Computed values

- monoclinic ordered Sn0.625Ge0.375O [Cm], at 1 GPa: DFT (LDA) mh* (harmonic average over directions) 0.904 m_e
- orthorhombic ordered Hf0.75Zr0.25O2 [Pmm2], +2.25% biaxial strain in the (100) plane: GLLB-SC mh* (harmonic average over directions) 1.430 m_e
- HfZr3O8 [C222], +1.5% biaxial strain in the (001) plane: DFT (r2SCAN) (remark: doubtful) mh* (harmonic average over directions) 1.281 m_e
- tetragonal ordered GeZr0.5Hf0.5O3 [P4/mmm]: DFT (PBEsol) (remark: doubtful) mh* (harmonic average over directions) 1.599 m_e
- Cs2PtI6 [Fm-3m], on the lattice of Rb2PtI6: DFT (PBE) (remark: doubtful) mh* (harmonic average over directions) 0.891 m_e
- cubic perovskite AgTaO3, +4.5% biaxial strain in the (001) plane, other dimensions held: DFT (LDA) mh* (harmonic average over directions) 1.605 m_e
- orthorhombic AlB3N2As2 [Pmm2], at 6 GPa: DFT (LDA) (remark: doubtful: the gap is so narrow that the bands may be inverted) mh* (harmonic average over directions) 0.341 m_e
- monoclinic Ga2Al2SiO8 [Cm]: DFT (PBEsol) mh* (harmonic average over directions) 3.563 m_e
- rhombohedral BiInO3 [R32]: DFT (PBEsol) mh* (harmonic average over directions) 1.289 m_e
- YLu2ScO6 [R3], -0.5% biaxial strain in the (11-20) plane: DFT (r2SCAN) (remark: doubtful) mh* (harmonic average over directions) 1.254 m_e
- orthorhombic GaAl2Sb2As [Imm2]: DFT (r2SCAN) mh* (harmonic average over directions) 0.166 m_e
- chalcopyrite AgAlTe2, +2.25% biaxial strain in the (001) plane: SCAN mh* (harmonic average over directions) 0.292 m_e
- cubic ordered Al0.25Ga0.75P [P-43m]: DFT (PBEsol) mh* (harmonic average over directions) 0.244 m_e
- Mg2Cd2ZnHgTe6 [C2], -1% biaxial strain in the (100) plane: DFT (r2SCAN) mh* (harmonic average over directions) 0.270 m_e, strain energy 0.910 meV/atom, mean in-plane normal stress in the tension-positive convention -0.440 GPa
- tetragonal ordered Si0.5Ge0.5 [I-4m2], -0.8% biaxial strain in the (001) plane: DFT (PBEsol) mh* (harmonic average over directions) 0.146 m_e, strain energy 1.375 meV/atom, mean in-plane normal stress in the tension-positive convention -1.242 GPa
- tetragonal Ba3ZrHf2O9 [P4/mmm], on the lattice of Ba3ZrTi2O9: DFT (PBEsol) (remark: doubtful) mh* (harmonic average over directions) 1.141 m_e
- rhombohedral BiAlO3 [R3m]: DFT (PBE) mh* (harmonic average over directions) 1.406 m_e
- monoclinic ordered Li0.5Na0.5CoO2 [C2/m]: DFT (PBEsol) (remark: doubtful) mh* (harmonic average over directions) 4.103 m_e
- hexagonal Y2ScAlO6 [P-6m2]: DFT (PBE) mh* (harmonic average over directions) 1.513 m_e
- rhombohedral ordered In0.5GaAl0.5O3 [R3], -0.75% biaxial strain in the (0001) plane: DFT (PBE) mh* (harmonic average over directions) 1.666 m_e, strain energy 1.793 meV/atom, mean in-plane normal stress in the tension-positive convention -3.219 GPa
- tetragonal Li2SrSnS4 [I-42m]: DFT (PBE) mh* (harmonic average over directions) 0.897 m_e
- elpasolite Cs2AgInCl6: DFT (PBE) (remark: doubtful) mh* (harmonic average over directions) 0.715 m_e
- trigonal BaNa2S2 [P-3m1], on the lattice of BaAg2S2: DFT (PBE) mh* (harmonic average over directions) 0.967 m_e
- MgSiP2 [Pna21]: DFT (PBE) mh* (harmonic average over directions) 0.453 m_e
- orthorhombic ordered TlCl0.5I0.5 [Amm2], -4.5% uniaxial strain along [100], other dimensions held: DFT (PBEsol) mh* (harmonic average over directions) 0.329 m_e, strain energy 5.915 meV/atom, stress along the uniaxial loading direction (positive for tension) -1.294 GPa
- tetragonal NaLaTi2O6 [I-42m]: mBJ (remark: doubtful) mh* (harmonic average over directions) 2.173 m_e
- Pb2SSe [Amm2]: rVV10 mh* (harmonic average over directions) 0.228 m_e
- trigonal Sc2InN3 [P-3m1]: DFT (PBEsol) mh* (harmonic average over directions) 0.407 m_e
- monoclinic Mg5ZnO6 [C2/m]: PBEsol+U (remark: doubtful) mh* (harmonic average over directions) 1.957 m_e
- In3AlO6 [R3], -2.4% uniaxial strain along [0001], other dimensions held: DFT (PBE) (remark: doubtful) mh* (harmonic average over directions) 2.436 m_e
- Sb6SSe4Te4, sheet: DFT (r2SCAN) (remark: doubtful) mh* (harmonic average over directions) 0.527 m_e
- Ge2SSe3 [C2], -1.2% biaxial strain in the (001) plane: DFT (r2SCAN) (remark: doubtful) mh* (harmonic average over directions) 0.550 m_e